Simulation summary

HfO2 (Pca21), +2% uniaxial strain along [100]
functional: PBE
directionally averaged hole effective mass (harmonic mean): 2.071 mₑ
energy difference ΔE with respect to the unstrained lattice: 3.573 meV/atom
uniaxial stress (tension positive): 5.110 GPa

Al6GaSb7 (No. 119), +1% biaxial strain in the (001) plane
functional: PBEsol
directionally averaged hole effective mass (harmonic mean): 0.144 mₑ
energy difference ΔE with respect to the unstrained lattice: 1.426 meV/atom
half-trace of the in-plane stress tensor (compression negative): 0.780 GPa

HfSiC2 (P3m1)
functional: SCAN
directionally averaged hole effective mass (harmonic mean): 0.981 mₑ

NaLuTi2O6 (Amm2)
functional: PBEsol
directionally averaged hole effective mass (harmonic mean): 1.598 mₑ

cubic perovskite TiBaO3, -0.8% biaxial strain in the (001) plane
functional: LDA
directionally averaged hole effective mass (harmonic mean): 1.082 mₑ
energy difference ΔE with respect to the unstrained lattice: 2.051 meV/atom
half-trace of the in-plane stress tensor (compression negative): -3.361 GPa

GaInZn3O6 (No. 160), +3% uniaxial strain along [0001]
functional: PW91
directionally averaged hole effective mass (harmonic mean): 0.891 mₑ

Y2CdSe4 (Fd-3m), at 0.5 GPa
functional: RPBE
directionally averaged hole effective mass (harmonic mean): 0.356 mₑ

TiO2 (No. 136), on the lattice of GeO2
functional: PBEsol
directionally averaged hole effective mass (harmonic mean): 2.012 mₑ
experiment: unstrained TiO2 (anatase, I41/amd): hole mass 0.8 m_e (298 K)

Ge3Si13 (No. 8), -1% uniaxial strain along [100]
functional: GFN1-xTB (tight binding)
directionally averaged hole effective mass (harmonic mean): 0.265 mₑ
energy difference ΔE with respect to the unstrained lattice: 0.949 meV/atom
uniaxial stress (tension positive): -1.351 GPa

Mo3WS3Te5 (No. 6), at 2 GPa
functional: LDA
directionally averaged hole effective mass (harmonic mean): 1.949 mₑ

ZrHfSi2O8 (No. 12)
functional: PBEsol
remark: doubtful
directionally averaged hole effective mass (harmonic mean): 2.491 mₑ

h-BN
functional: LDA
remark: doubtful
directionally averaged hole effective mass (harmonic mean): 0.914 mₑ

zinc-blende GaN (F-43m), +2.25% uniaxial strain along [001], other dimensions held
functional: PBE
directionally averaged hole effective mass (harmonic mean): 0.315 mₑ
energy difference ΔE with respect to the unstrained lattice: 4.499 meV/atom
uniaxial stress (tension positive): 5.563 GPa
experiment: unstrained GaN (hexagonal, P63mc): hole mass 0.8 m_e (300 K)

Zn3Mg2O5 (No. 44)
functional: LDA
remark: doubtful
directionally averaged hole effective mass (harmonic mean): 0.788 mₑ

InGaO3 (No. 161)
functional: PBE
directionally averaged hole effective mass (harmonic mean): 1.566 mₑ

MoSeTe, 2D sheet, +3.6% biaxial strain in its plane
functional: r2SCAN
directionally averaged hole effective mass (harmonic mean): 2.625 mₑ
energy difference ΔE with respect to the unstrained lattice: 30.94 meV/atom
average in-plane stress (tensile positive): 3.886 N/m

tetragonal perovskite TiPbO3, +0.8% biaxial strain in the (110) plane
functional: PBE+U
directionally averaged hole effective mass (harmonic mean): 0.587 mₑ
energy difference ΔE with respect to the unstrained lattice: 0.598 meV/atom
half-trace of the in-plane stress tensor (compression negative): 1.242 GPa

Sb2Te2S (No. 160)
functional: RPBE+D3
directionally averaged hole effective mass (harmonic mean): 0.218 mₑ

In2ClI (No. 38), +2.4% biaxial strain in the (001) plane
functional: LDA
directionally averaged hole effective mass (harmonic mean): 0.261 mₑ
energy difference ΔE with respect to the unstrained lattice: 4.549 meV/atom
half-trace of the in-plane stress tensor (compression negative): 0.977 GPa

WHfO5 (No. 5)
functional: PBEsol
remark: doubtful
directionally averaged hole effective mass (harmonic mean): 3.032 mₑ

SnSiO4 (No. 173)
functional: rSCAN
directionally averaged hole effective mass (harmonic mean): 3.008 mₑ

SiC (No. 187), +3.6% biaxial strain in the (0001) plane
functional: rev-vdW-DF2
remark: doubtful
directionally averaged hole effective mass (harmonic mean): 0.714 mₑ
experiment: unstrained SiC (phase not stated): hole mass 1 m_e

NbLi8K2SbO10 (No. 1)
functional: PBE
directionally averaged hole effective mass (harmonic mean): 2.554 mₑ

ZnMg2O3 (No. 156), -2.4% biaxial strain in the (0001) plane
functional: mBJ
directionally averaged hole effective mass (harmonic mean): 1.462 mₑ

Sc2InAl2N5 (C2/m)
functional: PBE
directionally averaged hole effective mass (harmonic mean): 0.588 mₑ

SnHfSr2O6 (No. 123)
functional: PBEsol
remark: doubtful
directionally averaged hole effective mass (harmonic mean): 1.281 mₑ

GeSi3O8 (C2)
functional: optB88-vdW
directionally averaged hole effective mass (harmonic mean): 2.456 mₑ

α-quartz GeO2, +1.5% biaxial strain in the (11-20) plane
functional: PBEsol
remark: doubtful
directionally averaged hole effective mass (harmonic mean): 4.943 mₑ

Ge2SSe (P21/m), -2.4% uniaxial strain along [100]
functional: GLLB-SC
directionally averaged hole effective mass (harmonic mean): 0.567 mₑ

CsCl-type CsH (No. 221), +2.25% shear strain between [110] and [001]
functional: PBE
directionally averaged hole effective mass (harmonic mean): 0.483 mₑ
energy difference ΔE with respect to the unstrained lattice: 0.165 meV/atom
shear component of the stress tensor: 0.084 GPa

TiRu2HfO8 (No. 99)
functional: mBJ
remark: doubtful
directionally averaged hole effective mass (harmonic mean): 4.913 mₑ

BaPbSn2O6 (Amm2), +1% biaxial strain in the (001) plane
functional: PBE
remark: doubtful
directionally averaged hole effective mass (harmonic mean): 1.451 mₑ